Calculated properties

crystal; space group; system; functional; result
Li3SiTe3; P-31m; -; DFT-r2SCAN; electronic dielectric permittivity ε_el (r2SCAN meta-GGA) 5.70
RbW3Te3 (rubidium tungsten telluride); P6_3/m, no. 176; (21-30) face; r²SCAN+rVV10; surface energy per unit area 0.33 J/m²